Crystal, Symmetry, System, Functional, Result
cubic Al, Fm-3m, "Fe_Al at the 1/2⟨110⟩ edge dislocation, dislocation with b = 1/2⟨110⟩ lying along ⟨112⟩ in the (111) slip plane, defect–image distance 9.8 Å along the line", DFT-PBEsol, Fe nearest-neighbour distance in bulk 2.73 Å; Löwdin charge of Fe in the bulk 0.49 e; Hirshfeld moment on the Fe atom in the bulk crystal 0.70 Bohr magnetons
cubic gallium arsenide (GaAs), F-43m, "Fe_Ga substitutional defect at a 30° Shockley partial with Ga core, Burgers vector 1/6⟨112⟩, line along ⟨110⟩, glide plane (111), core structure: glide set, with its core atoms paired along the line, one defect per 16.0 Å of line", DFT-r2SCAN, shortest interatomic distance from Fe in the bulk crystal (charge state -1) 2.42 Å; Löwdin atomic charge on Fe in the bulk (q = -1) 0.96 e; Hirshfeld magnetic moment of Fe in the bulk in charge state -1 3.33 Bohr magnetons
hexagonal Zr, P6_3/mmc, Fe substituting for Zr at the I2 intrinsic stacking fault on (0001), DFT-r2SCAN, nearest-neighbor distance of Fe on the site nearest the fault plane 3.114 Å; nearest-neighbor distance of Fe far from the fault 3.108 Å; relaxation volume far from the fault -11.0 Å^3